tetragonal Cu<sub>2</sub>La<sub>2</sub>O<sub>6</sub>Pb (I4/mmm) by revTPSS → calculated band-gap energy 0.00 eV
rhombohedral AlLiTe<sub>2</sub> (R-3m) by LDA → average volume per atom 23.0 Å^3/atom
tetragonal BiO<sub>6</sub>Pb<sub>2</sub>Sc (P4/mmm), on the lattice of ScPb2NbO6 by LAK → calculated E<sub>g</sub>^dir 0.892 eV
trigonal Ge<sub>2</sub>SbScSe<sub>5</sub> (P3m1), -2.25% biaxial strain in the (0001) plane, other dimensions held by rev-vdW-DF2 → average nearest-neighbor distance ⟨d<sub>NN</sub>⟩ 2.712 Å, min. Sb–1NN distance 2.746 Å, largest Sb–ligand distance in the first coordination shell 3.043 Å
tetragonal Al<sub>2</sub>Cu<sub>3</sub>Ni<sub>3</sub> (P-4m2), -1.5% biaxial strain in the (110) plane, other dimensions held by PBEsol → average nearest-neighbor distance ⟨d<sub>NN</sub>⟩ 2.455 Å, min. Ni–1NN distance 2.440 Å, largest Ni–ligand distance in the first coordination shell 2.583 Å
Y3C2Br (P-3m1), -1.5% biaxial strain in the (0001) plane by LDA → perpendicular strain ε<sub>⊥</sub> along the (0001) normal 0.894 %
B3 AlP, +2.4% biaxial strain in the (110) plane, other dimensions held by PET-MAD-S 1.6 (machine-learned potential) (remark: without LO-TO splitting) → maximum zone-center phonon frequency (no LO-TO splitting) 414 1/cm [experiment: unstrained AlP (zincblende, F-43m): zone-centre TO phonon = 54.5 meV, or 440 cm⁻¹]
trigonal ordered In<sub>0.5</sub>Al<sub>0.5</sub>N (P3m1), +1% biaxial strain in the (0001) plane by PBE → conduction-band effective mass 0.13 mₑ
monoclinic Nb<sub>3</sub>O<sub>8</sub>W (C2/m) by PET-OMat-S (machine-learned potential) (remark: without LO-TO splitting) → maximum zone-center phonon frequency (no LO-TO splitting) 684 1/cm
trigonal InN<sub>3</sub>Y<sub>2</sub> (P-3m1), -2% uniaxial strain along [0001] by LDA → E<sub>strained</sub> − E<sub>unstrained</sub> 4.995 meV atom⁻¹, uniaxial stress (tension positive) -5.771 GPa
LuInTa2O8 (P2), +3% biaxial strain in the (001) plane by LDA → average volume per atom 12.3 Å^3/atom
TiSSe (P-3m1) by PBE+D3(BJ) → density of states at the Fermi energy 0.289 states/eV per atom
rhombohedral Hf<sub>8</sub>O<sub>13</sub> (R-3), +1.6% biaxial strain in the (10-10) plane by PBEsol (remark: doubtful) → harmonic average of the effective mass of holes over crystal directions 0.770 mₑ
Sc2YAlO6 (P-6m2) by MACE-MPA-0+D3(BJ) (machine-learned potential) → ΔE<sub>f</sub> -3.41 eV per atom
LaAg2 (Imma) by PBE (remark: doubtful: it includes the strain energy of another functional's geometry) → ΔE<sub>f</sub> -0.29 eV per atom
Hf2Zr2NbN5 (R-3m) by PBE → density of electronic states g(E) within roughly 0.2 eV on either side of the Fermi level 0.312 states/eV per atom
tetragonal Fe<sub>2</sub>O<sub>5</sub>Sb (I4<sub>1</sub>/amd) by PBEsol (remark: doubtful) → density of electronic states g(E) within roughly 0.4 eV on either side of the Fermi level 0.461 states/eV per atom
ScTi3C4 (Cmmm), +3% biaxial strain in the (010) plane by PBEsol → average volume per atom 10.9 Å^3/atom
tetragonal ordered InP<sub>0.2</sub>As<sub>0.8</sub> (I-4m2), +3% biaxial strain in the (001) plane by HSE06 (remark: doubtful: the step to a band edge, which was taken from another method's bands, may not hold here) → calculated band-gap energy 0.00 eV
tetragonal GeO<sub>4</sub>Zr (I4<sub>1</sub>/a) by PBE → lattice constant a 4.913 Å, unit-cell edge length c 10.68 Å, mass per unit volume 5.873 g/cm³, average nearest-neighbor distance ⟨d<sub>NN</sub>⟩ 1.862 Å [experiment: a = 4.87, c = 10.57 Å (scheelite type)]
Ga2AlP2Sb (Imm2), on the lattice of Ga2AlAs2Sb by PET-MAD-S 1.6 (machine-learned potential) → min. optical phonon freq. at Γ (imag. as negative) 78.84 1/cm
ordered W<sub>0.5</sub>Mo<sub>0.5</sub>S<sub>2</sub>, ultrathin sheet, +1.5% biaxial strain in its plane by LDA → min. optical phonon freq. at Γ (imag. as negative) 140.9 1/cm
tetragonal Al<sub>2</sub>LaLuO<sub>6</sub> (P4/mmm) by PBEsol → conduction-band effective mass 0.49 mₑ
cubic BaKNbO<sub>6</sub>Sn (F-43m) by HSE06 → calculated band-gap energy 4.72 eV
NiAs-type MoN by LDA → mean Fermi speed 7.133 10⁵ m/s
rhombohedral ordered Ga<sub>3.5</sub>Al<sub>0.5</sub>NAs<sub>3</sub> (R3) by PET-OMAD-S (machine-learned potential) → average volume per atom 17.9 Å^3/atom
monoclinic GeHfIn<sub>2</sub>O<sub>7</sub> (Cm) by PBEsol → conduction-band effective mass 0.37 mₑ
orthorhombic Ag<sub>3</sub>Cu<sub>2</sub>GaNi<sub>2</sub> (Pmmm), -2% biaxial strain in the (001) plane by PBE (remark: doubtful) → mean biaxial stress (tension positive) -2.087 GPa
trigonal S<sub>2</sub>Se<sub>4</sub>Ti<sub>2</sub>V (P3m1), +1.5% uniaxial strain along [1-100] by LDA → density of electronic states g(E) within roughly 0.2 eV on either side of the Fermi level 0.445 states/eV per atom, spin polarization near the Fermi level 8.54 %, largest single-site spin moment (m<sub>max</sub>) 0.796 Bohr magnetons
SnCSe4 (C2/m) by PBE (remark: doubtful: it includes the strain energy of another functional's geometry) → ΔE<sub>f</sub> 0.33 eV per atom
Sc3Ta3Cd2 (P-4m2), +2% biaxial strain in the (100) plane, other dimensions held by PBE → density of electronic states g(E) within roughly 0.2 eV on either side of the Fermi level 0.827 states/eV per atom, E<sub>strained</sub> − E<sub>unstrained</sub> 10.13 meV atom⁻¹, mean biaxial stress (tension positive) 4.032 GPa
Mo3Nb3CN5 (P4mm) by r2SCAN → average volume per atom 10.6 Å^3/atom